DFT results

formula & symmetry & case & functional & remark & result \\
\hline
indium zinc oxide (amorphous, 1 In per 1 Zn) & - & In atom (bonded to 5 O; 2.86 Å from the defect) at interstitial H (charge -1; as a hydroxyl; nearest metals In at 2.7 Å, In at 2.7 Å, In at 2.9 Å, In at 3.1 Å and Zn at 3.1 Å) & r2SCAN meta-GGA & such values missed their lab check, which had only other elements; a learned potential made the glass; it may ionize in a larger cell; metals trap two of the electrons, and in HSE06 such forms are almost never as stable as charge +1; includes a lasting rearrangement of the glass; the sign means little, as η is near 1 & quadrupole coupling C_Q of ¹¹⁵In 130 MHz; field-gradient asymmetry η 0.94 \\
a shorted capacitor of polar (Pca21) ZrO2 (001) between B-ended ZrB2(0001) electrodes & - & 8 cation planes thick, AlB2-type ZrB2 strained to fit the film, abrupt single-domain model, polarization counted from cubic fluorite & RPBE on r2SCAN+rVV10 geometries & the same calculation in r2SCAN+rVV10 missed its lab check; includes any change in the interface's bonding & change in the electron barrier on polarization switching (pointing away from the electrode minus toward it) -0.14 eV \\
first intermediate in the aqueous cleavage of the Sn-O bond of Sn(OH)3-OIn(OH)2(H2O) (a cluster model of an oxide of In, Ga, Zn or Sn, such as IGZO or ITO) by H3PO4 & - & 3 further explicit waters, etchant at 1 mol/L, a path on which the metal first binds the new group; at this point: with the bond whole and a new group other than water on the metal & B3LYP-D4/C-PCM & - & Sn-O distance (bond to the leaving group) 2.107 Å \\
hydroxyl-terminated wurtzite ZnO(0001) with bridging OH at a surface density of 5.6 nm⁻² & - & surface Zn atom (bonded to 4 O; 1.3 Å below the adsorbate-free surface's top heavy atom; one of 2 alike) beside reacted HF (split into F (on Zn) and H (on O)), adsorbed at a surface density of 0.92 × 10¹⁴ per cm² & r2SCAN ΔSCF on r2SCAN+rVV10 geometries & its lab check passed, but had no case like this; the slab has an unscreened polarization field; the slab's own field lowers the top's lines by roughly 0.2 eV against the substrate's; its calibration, in a metal, may not carry over; other products may be lower & core-level Zn 2p3/2 binding energy (from the vacuum level of the adsorbate-free surface, calibrated to one measured line) 1024.72 eV \\
OsSi (osmium monosilicide) & Pm$\bar{3}$m, No. 221 & random distribution of silicon vacancies, c = 6.1/100 per lattice site, or 12% relative to Si sites only, static ions, directional average & r2SCAN + Kubo-Greenwood on PBEsol geometries & not checked against measurements; spin-orbit coupling, which is left out, would probably raise it & residual resistivity 30.6 μΩ cm; residual resistivity per defect concentration 5.0 μΩ cm per % of sites \\
the gas-phase ion-pair formation e⁻ + AlH3(OMe2) → AlH3⁻ + Me2O⁺ + e⁻ & - & - & CCSD(T)//ωB97X-D3(BJ) & not checked against measurements & thermochemical threshold energy at 0 K 10.55 eV \\
Ti(CH$_3$CH(CH$_3$)O)2/Al$_3$Ti(110) (Al-terminated) & - & - & r2SCAN+rVV10//rev-vdW-DF2 & the same calculation in rev-vdW-DF2 missed its lab check; may include the slab's own magnetism & formation energy (against Ti(s), CH4(g), H2O(g) and H2(g)) 0.68 eV \\
cleavage of the Si–O bond by aqueous HF$_2$⁻ in the Si(OH)$_3$-OSi(OH)$_3$ cluster model of SiO$_2$ & - & explicit solvation by 3 further H2O, 1 mol dm⁻³ etchant, by an associative mechanism & ωB97M-V/C-PCM//B3LYP-D4 & this method missed its lab check & Gibbs energy of the product complex relative to the separated reactants (25 °C) -4.2 kJ/mol \\
HfO$_2$(001) (monoclinic, clean surface) & - & ordered monolayer of the amine C10H6F17N (R-NH2 → RNH2*, R = 1H,1H,2H,2H-perfluorodecyl) & optB88-vdW on rev-vdW-DF2 geometries & this kind of calculation missed its lab check; at one density or more, includes a rearrangement of the surface & packing density with the lowest energy per molecule (out of 1.9, 2.53 and 3.79) 2.53 molecules/nm² \\
P21/c monoclinic phase of ZrO$_2$ with B dopants at 6.25% of cation sites and charge-neutralizing O vacancies at 1.56% of sites & - & fully relaxed Zr$_{30}$B$_2$O$_{63}$ supercell, one special quasi-random structure & DFT (PBEsol) & not checked against measurements & mean optical permittivity 5.11 \\
bare W(110) versus amorphous Si3N4 with 4.3 NH2 and 4.3 NH per nm² & - & initial uptake of tris(dimethylamino)silane after the inhibitor aniline (100 Pa; a full layer wherever it stays), precursor at 10 Pa & transition-state theory on optB88-vdW//r2SCAN+rVV10 (no better than guessing on published processes) & r2SCAN+rVV10 missed its lab check on sticking probabilities; first steps on ideal surfaces, not a film's selectivity; one patch of a glass that a learned potential made; the reference surface relaxed to a lower form; the slab has a lower form; this approach missed its lab check on selectivity; uptake on W(110) is rough & log10 of the uptake rate on W(110) over that on Si3N4 (150 °C) 5.8; log10 of the uptake rate on W(110) over that on Si3N4 (250 °C) 4.4; log10 of the uptake rate on W(110) over that on Si3N4 (350 °C) 3.5 \\
F interstitial in amorphous In-Ga-Zn-O (In:Ga:Zn = 1:4:1) & - & site of a three-coordinate fluoride anion at charge -1, F bound to two Ga atoms at 1.98 and 2.32 Å and one In at 2.20 Å, Fermi energy at the conduction band edge, with respect to ½F$_2$ & DD-PBE0 & a learned potential made the glass; not checked against measurements; one site in one model; includes a lasting rearrangement of the glass & formation energy (charge -1) -4.17 eV \\
elementary step PF$_2$* → PF* + F* at the Al/Rh-terminated (110) surface of RhAl & - & - & r2SCAN+rVV10//rev-vdW-DF2 & not checked against measurements & reaction energy (each species adsorbed separately) 0.24 eV \\
organosilicate glass (SiCOH) with two methyl groups to three Si (modelled as Si27C18O45H54) & - & reaction Si-CH3 + H2 → Si-H + CH4 of one molecule with one Si-CH3 bond, at one 1.83 Å bond picked for a low transition state, with the attacked Si bonded to 3 O and 1 C, and the leaving C to 3 H and 1 Si at angles of 110°, 111° and 113° to the bond & rev-vdW-DF2 on r2SCAN+rVV10 geometries & not checked against measurements; the glass is a bond-switching model & energy of the molecule beside the bond before it reacts (relative to the free gas and the empty glass) -0.02 eV \\
gallium zinc oxide (amorphous, 1 Ga per 1 Zn) & - & Zn atom (bonded to 4 O; 3.69 Å from the defect) at an O vacancy holding one H (charge +1; as H on metal; the missing O was bonded to 3 Ga; nearest metals Ga at 1.7 Å, Ga at 2.0 Å, Ga at 2.7 Å, Zn at 3.2 Å and Zn at 3.2 Å) & r2SCAN meta-GGA & not checked against measurements; a learned potential made the glass; without the cell's charged background, about 0.2 eV higher per unit of positive charge; with the core hole its sign may differ & initial-state Zn 1s binding-energy shift (relative to its element's mean in the defect-free film) -0.09 eV; initial-state Zn 1s binding-energy shift (relative to the same atom without the defect) -0.17 eV \\
amorphous In-Ga-Zn-O (In:Ga:Zn = 1:3:2) & - & O atom (bonded to 1 In and 2 Ga; 1.69 Å from the defect) at interstitial H (charge -1; as a hydroxyl; nearest metals Ga at 2.4 Å, Ga at 2.5 Å, Ga at 2.5 Å, Ga at 2.7 Å and In at 3.3 Å) & HSE06 on r2SCAN geometries & such values missed their lab check; a learned potential made the glass; it may ionize in a larger cell; metals trap two of the electrons, and in HSE06 such forms are almost never as stable as charge +1; the sign means little, as η is near 1 & quadrupole coupling C_Q of ¹⁷O -4.25 MHz \\
O vacancy with added NH near the a-Al$_2$O$_3$/a-InGaZnO$_4$ interface & - & 1.5 Å into the a-InGaZnO$_4$ from interface 1 & HSE06 hybrid DFT & one site in one model; a nearby site is lower; a lower state of another sort isn't counted; a lower structure may be missing; not checked against measurements & binding energy (positive if bound) relative to a free NH radical (charge +2 before and after) 3.31 eV; binding energy (positive if bound) relative to a free NH radical (Fermi level at mid-gap of amorphous InGaZnO4) 3.31 eV; binding energy (positive if bound) relative to a free NH radical (Fermi level at the CBM of amorphous InGaZnO4) 4.50 eV \\
t-phase (P42/nmc) HfO$_2$ with Y dopants on 6.25% of cation sites and both compensating (1.56%) and uncompensated (1.56%) vacancies on the O sublattice & - & fully relaxed Hf$_{30}$Y$_2$O$_{62}$ supercell, one special quasi-random structure & r2SCAN+rVV10 & this method missed its lab check; the tetragonal cell is distorted, and is tetragonal only on average; the atoms moved further after the cell was relaxed, which leaves some stress & mean static permittivity (at fixed strain) 32.9; lowest principal static permittivity (at fixed strain) 20.3; middle principal static permittivity (at fixed strain) 34.8; highest principal static permittivity (at fixed strain) 43.6 \\
amorphous In-Ga-Zn oxide (In:Ga:Zn = 1:2:1) & - & O atom (bonded to 1 In, 2 Ga and 1 Zn; 2.80 Å from the defect) at interstitial H (charge -1; as H on metal; nearest metals Ga at 1.6 Å, Zn at 2.1 Å, Ga at 2.7 Å, Ga at 3.1 Å and Ga at 3.2 Å) & LAK on r2SCAN geometries & such values missed their lab check; a learned potential made the glass; usually not the lowest form at this charge; includes a lasting rearrangement of the glass & quadrupole coupling C_Q of ¹⁷O -2.51 MHz \\
AlH2F adsorbed on Al-terminated RuAl(100) & - & - & detailed balance with unit sticking on rev-vdW-DF2 & this method missed its lab check on binding energies & log10 of the desorption rate constant in s⁻¹ (200 °C) -6.9; log10 of the desorption rate constant in s⁻¹ (300 °C) -2.7; log10 of the desorption rate constant in s⁻¹ (400 °C) 0.3 \\
4H-SiC(0001) surface with each topmost Si atom capped by one H atom & - & surface Si atom (bonded to 3 C, and to C of the adsorbate; level with the adsorbate-free surface's top heavy atom) beside reacted CF2 (turned into CHF2 (with H from the slab, on Si)), adsorbed at a surface density of 1.02 × 10¹⁴ per cm² & r2SCAN ΔSCF on r2SCAN+rVV10 geometries & other products may be lower & core-level Si 2p3/2 binding energy (from the vacuum level of the adsorbate-free surface, calibrated to one measured line) 105.67 eV; core-level Si 2p3/2 binding-energy shift (relative to the substrate's own line) 0.04 eV; initial-state part of the Si 2p3/2 shift (relative to the substrate's own line) -0.14 eV; final-state (screening) part of the Si 2p3/2 shift (relative to the substrate's own line) 0.18 eV \\
amorphous-phase Si$_2$N$_2$O & - & one He atom, energetically preferred site in one glass model, centered 2.48 Å from the nearest atom of the unperturbed network, closest approach He–O at 2.50 Å & PBE0-D3(BJ) on r2SCAN+rVV10 geometries & not checked against measurements; a learned potential made the glass & solution energy (from the free gas, negative if bound) 0.08 eV \\
gaseous TiEtCl2 & - & name: dichloro(ethyl)titanium & ωB97M-V//ωB97X-D3(BJ) & - & change in the cation's energy on relaxing from the neutral's geometry -0.25 eV; change in the anion's energy on relaxing from the neutral's geometry (the anion is rearranged) -0.59 eV \\
interstitial C near the interface of SiO2 on the polar faces of 4H-SiC & - & 4.2 Å into the 4H-SiC from interface 1, the Si face, (0001), of 4H-SiC against SiO2, bonded to 1 C + 2 Si at charge +2, bonded to 1 C + 3 Si at charge -2 & HSE06 hybrid DFT & one site in one model; one charge is only metastable; its depth differs with its charge; this method missed its lab check & transition level above valence band of 4H-SiC (-1/-2) 3.18 eV; transition level below conduction band of 4H-SiC (-1/-2) -0.05 eV; transition level above valence band of amorphous SiO2 (-1/-2) 5.30 eV; transition level below conduction band of amorphous SiO2 (-1/-2) 2.17 eV \\